We ran LAK on r²SCAN geometries on an O atom (bonded to 1 In, 1 Ga and 2 Zn; 3.47 Å from the defect) at an O vacancy (charge 0; the missing O was bonded to 2 In, 1 Ga and 1 Zn; nearest metals In at 2.1 Å, Zn at 2.2 Å, In at 2.3 Å, Ga at 2.4 Å and Zn at 3.3 Å) in InGaZnO$_{4}$ in the amorphous phase (remark: such values missed their lab check; a learned potential made the glass) and found that its C_Q (e²qQ/h) of ¹⁷O is -2.35 MHz.